First-principles data

Q: What does HSE06 give for an O vacancy in a stack of amorphous HfO2 sandwiched between TiN(001) electrodes (N = 8.6×10¹³ cm⁻², a-HfO2 site coordinated to 3 Hf, 7.2 Å from the electrode's outermost plane at interface 2) (remark: one site in one model; only metastable here; another charge is nearly as low)?
A: The equilibrium defect charge state at the electrode's Fermi level is 0.00 e, the defect-induced gain in Bader electrons of the electrode is 0.05 and the nearest Hf-Hf distance spanning the vacancy is 3.09 Å.

Q: What does LAK give for interstitial H in a stack of monoclinic HfO2(010) between W(110) electrodes (10.2 Å from the electrode's outer plane at interface 2, in the monoclinic HfO2, 9.4×10¹³ per cm²) (remark: one site in one model; another charge is nearly as low)?
A: The equilibrium defect charge state at the electrode's Fermi level is -1 e, the defect-induced gain in Bader electrons of the electrode is -0.29 and the QTAIM atomic charge of H is -0.56 e.

Task: estimate the r²SCAN result for H substituting for O in a stack of amorphous SiO2 sandwiched between Mo(110) electrodes, with 1.8 nm⁻² of excess O (N = 8.9×10¹³ cm⁻², a-SiO2 site coordinated to 2 Si, 9.2 Å from the electrode's outermost plane at interface 1) (remark: one site in one model).
Answer: equilibrium defect charge state at the electrode's Fermi level 0.00 e, defect-induced gain in Bader electrons of the electrode -0.03, QTAIM atomic charge of H -0.70 e and d_min of the H atom (bond to Si) 1.45 Å

Task: estimate the LAK result for F on the O site of o-Hf0.5Zr0.5O2 sandwiched between TiN(111) electrodes having 5.6 more O per nm² (sheet concentration of 6.3×10¹³ cm⁻² in orthorhombic-phase Hf0.5Zr0.5O2, 7.1 Å from the electrode's outer atomic plane at interface 1, site with bonds to 2 Hf and 1 Zr) (remark: one site in one model; the oxide holds a little charge at the Fermi level).
Answer: equilibrium defect charge state at the electrode's Fermi level 0.00 e